DFT results

Formula	System	Method	Remark	Electronic reaction energy ΔEr [eV]	ΔG_rxn (200 °C, each gas at 1 bar) [eV]	ΔG_rxn (300 °C, each gas at 1 bar) [eV]	ΔG_rxn (400 °C, each gas at 1 bar) [eV]
reaction 19/13 ZrAl3(s) + ZrCpCl3(g) → 11/13 Al4C3(s) + 32/13 ZrC(s) + 1/2 [AlCl3]2(g) + 5/2 H2(g)	-	optB88-vdW//rev-vdW-DF2	this method missed its lab check, putting depositions too far uphill	-2.58	-4.05	-4.22	-4.40
reaction Ni(Me-amd)2(g) → Ni(s) + 2 C2H4(g) + 4 HCN(g) + 3 H2(g)	Me-amd: N,N'-dimethylacetamidinate	rev-vdW-DF2	this method missed its lab check, putting depositions too far uphill	7.11	0.54	-0.61	-1.75